Calculated properties

At the optB88-vdW on rev-vdW-DF2 geometries level, an ordered monolayer of the thiol C4H10S (R-SH → RS* + ½ H2, R = butyl) on clean Ru(10-10) (4.36 molecules per nm², 1 per cell) (remark: not checked against measurements; noisy by about 0.05 eV) shows a surface work function prior to functionalisation of 5.04 eV.
At the HSE06 on r²SCAN geometries level, an O atom (bonded to 4 Zn; 2.92 Å from the defect) at an O vacancy holding one H (charge -1; as H on metal; the missing O was bonded to 1 Ga and 3 Zn; nearest metals Zn at 1.7 Å, Ga at 1.9 Å, Zn at 1.9 Å, Zn at 2.0 Å and Zn at 3.5 Å) in amorphous Ga-Zn oxide (Ga:Zn = 1:2) (remark: such values missed their lab check; a learned potential made the glass; it may ionize in a larger cell; metals trap two of the electrons, and in HSE06 such forms are almost never as stable as charge +1) shows a ¹⁷O quadrupolar coupling constant C_Q of -1.97 MHz.
According to r²SCAN, an O atom (bonded to 1 In, 1 Ga and 2 Zn; 2.68 Å from the defect) at interstitial H (charge -1; as H on metal; nearest metals Ga at 1.6 Å, Zn at 2.6 Å, Ga at 2.8 Å, Zn at 2.9 Å and In at 3.0 Å) in non-crystalline In–Ga–Zn oxide with [In]:[Ga]:[Zn] = 1:2:1 (remark: not checked against measurements; a learned potential made the glass; usually not the lowest form at this charge; includes a lasting rearrangement of the glass; without the cell's charged background, about 0.2 eV higher per unit of positive charge; with the core hole its sign may differ) has an initial-state oxygen 1s core-electron binding energy minus its mean value in the film without defects of -0.06 eV and an initial-state chemical shift of the O 1s XPS binding energy from the same atom's defect-free value of -0.16 eV.
At the HSE06 level, W at an interstitial site in cubic gallium arsenide (charge +3, spin 3/2, about Td symmetry, nucleus: Ga with 4 As at 2.44 to 2.47 Å, 6.23 Å from the atom with the most spin, mean of 12 alike) (remark: the isotropic part lacks core polarization) shows a Fermi contact term for ⁶⁹Ga of 1.46 MHz and a ⁶⁹Ga anisotropic hyperfine parameter b (A∥ = a + 2b) of 0.14 MHz.